DFT results

Formula	Space group	Functional	Average volume per atom [A^3/atom]
half-Heusler LiInGe	F-43m	PBEsol	20.7